MgPtAl [P63/mmc] / HSE06 / density of states N(E) averaged over approximately E_F ± 0.4 eV: 0.254 states/eV per atom
MoWBC2 [Imm2], 1/1 SL / r2SCAN / density of states N(E) averaged over approximately E_F ± 0.4 eV: 0.431 states/eV per atom
NiIr2Si2 [P-3m1] / r2SCAN+rVV10 / density of states N(E) averaged over approximately E_F ± 0.4 eV: 0.435 states/eV per atom
Ti2ON [P-62m], 1 + 1 superlattice / LDA / density of states N(E) averaged over approximately E_F ± 0.4 eV: 0.556 states/eV per atom
VWBC [Pmn21], 1/1 SL / LDA / density of states N(E) averaged over approximately E_F ± 0.4 eV: 0.349 states/eV per atom
CsErS2 [R-3m] / LDA / density of states N(E) averaged over approximately E_F ± 0.4 eV: 2.136 states/eV per atom / spin polarization near E_F: -94.94 % / highest spin moment of any atom: 2.697 μ_B
ZrTaC2 [R-3m], 1/1 SL / HSE06 / density of states N(E) averaged over approximately E_F ± 0.4 eV: 0.226 states/eV per atom / Hill-averaged shear modulus G_H: 218.5 GPa / Young's modulus (Voigt–Reuss–Hill average): 525.3 GPa / ν_H: 0.202 / speed of sound (longitudinal, polycrystalline): 7.509 km s⁻¹ / isotropic aggregate V_S: 4.588 km s⁻¹
Ir2GaSn [P-6m2] / vdW-DF-cx / density of states N(E) averaged over approximately E_F ± 0.4 eV: 0.477 states/eV per atom
Co2HfSiGe [I4mm], 3 + 3 superlattice / BEEF-vdW / density of states N(E) averaged over approximately E_F ± 0.4 eV: 0.641 states/eV per atom
Y2NiRh [Pmma], 1/1 SL / LDA / density of states N(E) averaged over approximately E_F ± 0.4 eV: 0.541 states/eV per atom
VRu2Zn [P4/mmm] / PBEsol / density of states N(E) averaged over approximately E_F ± 0.4 eV: 0.698 states/eV per atom
ordered Cd0.5Hg0.5Se [P4/mmm], 1/1 SL / SCAN / density of states N(E) averaged over approximately E_F ± 0.4 eV: 0.288 states/eV per atom
HfZrNb2 [Cmm2] / r2SCAN / density of states N(E) averaged over approximately E_F ± 0.4 eV: 1.383 states/eV per atom
AgPSe [Pnma] / HSE06 (remark: doubtful: the average over energy may be far from the value at the Fermi level itself, and can even change the other way) / density of states N(E) averaged over approximately E_F ± 0.4 eV: 0.061 states/eV per atom
VCo2Si3 [R3m] / r2SCAN / density of states N(E) averaged over approximately E_F ± 0.4 eV: 0.454 states/eV per atom
CaCoAuGe2 [I-4m2] / r2SCAN / density of states N(E) averaged over approximately E_F ± 0.4 eV: 0.415 states/eV per atom / spin polarization near E_F: -14.04 % / highest spin moment of any atom: 1.651 μ_B
In2AlGaN3As [P3m1], 1/1 SL / PBEsol / density of states N(E) averaged over approximately E_F ± 0.4 eV: 0.085 states/eV per atom
FeB-type ZrGe / r2SCAN+D3(BJ) / density of states N(E) averaged over approximately E_F ± 0.4 eV: 0.290 states/eV per atom
Y3Sc3Zn2N2 [R-3m], 1/1 SL / r2SCAN / density of states N(E) averaged over approximately E_F ± 0.4 eV: 0.723 states/eV per atom
ZrNbCN [Pmma] / r2SCAN-L / density of states N(E) averaged over approximately E_F ± 0.4 eV: 0.310 states/eV per atom
InGaBiAs [Pmm2], 1/1 SL / PBEsol / density of states N(E) averaged over approximately E_F ± 0.4 eV: 0.129 states/eV per atom / Hill-averaged shear modulus G_H: 20.21 GPa / Young's modulus (Voigt–Reuss–Hill average): 53.10 GPa / ω_max(Γ) of the simulation cell: 209.4 cm-1 / ν_H: 0.314 / speed of sound (longitudinal, polycrystalline): 3.379 km s⁻¹
Cr4CoNiB4 [Pmmm], 1/1 SL / r2SCAN / density of states N(E) averaged over approximately E_F ± 0.4 eV: 0.657 states/eV per atom
Eu2Zn4Si3Ge [Amm2] / PBEsol / density of states N(E) averaged over approximately E_F ± 0.4 eV: 0.678 states/eV per atom / spin polarization near E_F: 58.81 % / highest spin moment of any atom: 6.773 μ_B
Fe3Pt4Ni [I4/mmm] / HSE12 (remark: doubtful: the cells may be in different spin or electronic states, so their differences needn't come from the stated change) / density of states N(E) averaged over approximately E_F ± 0.4 eV: 0.329 states/eV per atom / spin polarization near E_F: -41.39 % / highest spin moment of any atom: 3.750 μ_B
ordered RuSi0.5Ge0.5 [R-3m], 2/2 SL / EV93 / density of states N(E) averaged over approximately E_F ± 0.4 eV: 0.190 states/eV per atom
TiTa [Pmmn] / r2SCAN+SOC / density of states N(E) averaged over approximately E_F ± 0.4 eV: 1.315 states/eV per atom
HfZrNi2Cu2Al2 [P3m1], 1/1 SL / vdW-DF-cx / density of states N(E) averaged over approximately E_F ± 0.4 eV: 0.506 states/eV per atom
V2SiGeO4 [R-3m], 1/1 SL / BEEF-vdW / density of states N(E) averaged over approximately E_F ± 0.4 eV: 0.617 states/eV per atom
Y6Ru4ZnCd [P4/mmm], 1/1 SL / r2SCAN (remark: doubtful: differences from other cells or methods may come from unequal k-meshes, smearings or other settings) / density of states N(E) averaged over approximately E_F ± 0.4 eV: 0.600 states/eV per atom
LaCePt8 [P4/mmm], 1/1 SL / LAK / density of states N(E) averaged over approximately E_F ± 0.4 eV: 1.471 states/eV per atom
Zr2Sn2S4Se3Te [P3m1], 2/2 SL / LDA / density of states N(E) averaged over approximately E_F ± 0.4 eV: 0.200 states/eV per atom
Au2InSn [P-6m2], 1/1 SL / r2SCAN+D3(BJ)-ATM / density of states N(E) averaged over approximately E_F ± 0.4 eV: 0.306 states/eV per atom